Simulation summary

| Formula | Symmetry | observed | Functional | E$_f$ [eV atom⁻¹] |
|---|---|---|---|---|
| CrZrSe$_3$F | C2/m, no. 12 | - | r²SCAN+rVV10 | -1.66 |
| MgSiO$_2$(CO$_3$) | C2, no. 5 | - | r²SCAN+rVV10 | -2.48 |
| NiCu$_6$Sn | Pmmn, no. 59 | - | r²SCAN | -0.02 |
| HfSi$_2$N$_4$ | P2$_1$, no. 4 | - | r²SCAN | -1.38 |
| ScSiBi4 | C2/m | - | r²SCAN+rVV10 | -0.23 |
| La$_2$BN$_3$ | Pmmn, no. 59 | - | r²SCAN | -1.54 |
| KTi2BiTe | I4mm | - | r²SCAN | -0.57 |
| LiBa$_2$Ge$_3$ | P6/mmm, no. 191 | - | r²SCAN | -0.64 |
| CoSbO$_4$ | I4$_1$md, no. 109 | - | HSE | -1.33 |
| Fr$_4$CuGaTe$_4$ | I222, no. 23 | - | r²SCAN+rVV10 | -0.92 |
| MnFeO2(OH) | Cmc21 | - | r²SCAN+U+rVV10 | -1.65 |
| LaVF7 | P-1 | - | r²SCAN+U+rVV10 | -3.67 |
| NaY$_4$Co$_5$C$_5$ | P4$_2$/m, no. 84 | - | r²SCAN | -0.13 |
| KBaLaScInN$_4$ | P4/nmm, no. 129 | - | r²SCAN | -0.68 |
| WBi | P$\bar{3}$m1, no. 164 | - | r²SCAN+rVV10 | 0.05 |
| TiP | Fm$\bar{3}$m, no. 225 | TiP (hexagonal, P63/mmc): formation enthalpy = -283 kJ/mol (298 K) | r²SCAN+rVV10 | -1.24 |